MACE-MPA-0 (machine-learned potential) run on PtNiTe2 (R3m, no. 160) finished: heat of formation = -0.26 eV atom⁻¹
GGA-PBEsol run on AgInTe2 (R-3m, no. 166), neutral antisite Te on the Ag sublattice, 28-atom supercell finished: density of states within about 0.4 eV of the Fermi energy = 0.441 states/eV per atom
r2SCAN meta-GGA run on rock salt ScS, (110) surface, film 5.5 angstroms in thickness finished: vacuum work function = 2.74 eV
r2SCAN meta-GGA run on Nb2AlC MAX phase (P63/mmc), (10-10) surface, 8.1 Å film (remark: doubtful: it includes the strain energy of another functional's geometry) finished: surface energy σ = 2.93 J m-2
PBE+D3 run on rutile GeO2, (100) surface, film 6.6 angstroms in thickness finished: EA = 6.05 eV
WC run on ZrN (P63/mmc, no. 194) (remark: doubtful) finished: mean magnitude of the group velocity on the Fermi surface = 4.682 10⁵ m/s
HSE06 hybrid DFT run on ordered Sc0.5Al0.5N (R-3m, no. 166), (10-10) surface, film 3.5 angstroms in thickness finished: ionization potential (IP) = 4.84 eV
GGA-PBE run on zabuyelite (Li2CO3) (C2/c), (001) surface, 11.5 Å film finished: surface energy σ = 0.17 J m-2
AM05 run on CdInGaSe4 (I-4), Pb substituting for Ga, 1 in 5 (remark: doubtful: the moment doesn't fit the electron count, so bands are partly filled on this k-mesh) finished: total spin magnetic moment of the cell = 0.749 μB, highest spin magnetic moment among all atomic sites = 0.092 μB
GGA-PBEsol run on Zr3Cd (Pm-3m) finished: V/N = 21.1 A^3/atom
LAK run on ZrNbO4 (P-4m2, no. 115) (remark: doubtful) finished: density of states within about 0.4 eV of the Fermi energy = 0.505 states/eV per atom
WC run on Ba2TiVO6 (P4/mmm) finished: V/N = 12.3 A^3/atom
GGA-PBE run on FePd (R-3m, no. 166), (10-10) surface, film 3.9 angstroms in thickness finished: mean nearest-neighbour (NN) spacing = 2.495 Å, distance between the top and bottom atomic planes of the slab = 2.908 Å, minimum nearest-neighbour distance = 2.334 Å
GGA-PBE run on K2TaBiO6 (Fm-3m, no. 225), F-on-O substitution, site fraction 1/18 (remark: doubtful) finished: total spin magnetic moment of the cell = 0.443 μB, highest spin magnetic moment among all atomic sites = 0.088 μB
vdW-DF-cx run on Ta2V (I4/mmm, no. 139), (110) surface, film 11.2 angstroms in thickness (remark: doubtful: it includes the strain energy of another functional's geometry) finished: surface energy σ = 2.75 J m-2
GGA-PBEsol run on Sr2HfZrO6 (I4/m, no. 87) (remark: doubtful) finished: directionally averaged hole effective mass (harmonic mean) = 2.323 mₑ
MACE-MPA-0 (machine-learned potential) run on LuNbO4 (P21, no. 4) finished: isotropic shear modulus μ (Hill approximation) = 79.91 GPa, Hill Young's modulus E_H = 208.8 GPa, Γ-point frequency of the computational cell's topmost phonon branch = 733.2 1/cm, Voigt-Reuss-Hill Poisson ratio ν_VRH = 0.306, longitudinal sound velocity v_l (polycrystalline) = 6.114 km/s, polycrystalline transverse sound velocity = 3.232 km/s
RPBE run on InGaPAs (I212121, no. 24) finished: calculated largest energy gap near the Fermi level = 0.744 eV, calculated HOMO-LUMO gap = 0.744 eV
r2SCAN meta-GGA run on geversite (PtSb2), (001) surface, film 12.9 angstroms in thickness (remark: doubtful: it includes the strain energy of another functional's geometry) finished: surface energy σ = 0.87 J m-2
SevenNet-0 (machine-learned potential) run on alpha-Si3N4, S-on-N substitution (site 3 of 4), site fraction 1/16 finished: energy of substitution = 3.32 eV
PBE+D3(BJ) run on 2H-SiC (P63mc), (11-20) surface, 9.2 Å film, hydrogen-capped finished: EA = 2.18 eV
GGA-PBEsol run on wolframite-type ScNbO4 (P2/c) finished: mass per unit volume = 4.844 g/cm^3, mean nearest-neighbour (NN) spacing = 1.940 Å, cell length a = 4.812 Å, b = 5.667 Å, unit-cell parameter c = 5.076 Å, lattice angle β of the conventional cell = 91.15 degrees
GGA-PBEsol run on Fe6GaBi (P-6m2, no. 187) finished: cell length a = 5.310 Å, unit-cell parameter c = 4.235 Å
GGA-PBEsol run on Rh2CoNiTi4 (P4/mmm, no. 123) finished: magnetic moment = 0.14 Bohr magnetons per atom
GGA-PBE run on monoclinic ZrO2 (P21/c), (010) surface, 7.9 Å film finished: EA = 1.67 eV; vs measured: ZrO2 (phase not stated): electron affinity 2.4 eV
PBE+D3(BJ) run on ordered WSe1.5S0.5 (Cm, no. 8), 2D slab, 2L finished: mean nearest-neighbour (NN) spacing = 2.473 Å, vertical height h between the lowest and highest atoms = 9.774 Å, mean spacing of neighbouring layers = 6.351 Å
r2SCAN meta-GGA run on Co2NiSi6 (P-3m1, no. 164), (11-20) surface, film 5.6 angstroms in thickness finished: surface energy σ = 1.86 J m-2
EAM (force field) run on AuCu2 (P-3m1), (11-20) surface, 5.4 Å film finished: surface energy σ = 1.61 J m-2
GGA-PBEsol run on InGa2N3 (P3m1, no. 156), Sb-on-In substitution (site 2 of 2), site fraction 1/6 finished: cell length a = 3.281 Å, unit-cell parameter c = 16.46 Å, mean dopant–neighbour distance over the 4 closest atoms = 2.183 Å, ΔV/V (per-atom volumes) = 0.792 %
GGA-PBE run on TiNbAl4 (Amm2, no. 38), (010) surface, film 3.9 angstroms in thickness finished: density of states within about 0.2 eV of the Fermi energy = 0.988 states/eV per atom
DFT-LDA run on InTe (P63/mmc, no. 194), Zn-on-In substitution, site fraction 1/16 finished: calculated HOMO-LUMO gap = 0.000 eV
GGA-PBE run on rock salt ScN, (001) surface, film 13.5 angstroms in thickness finished: ionization potential (IP) = 3.57 eV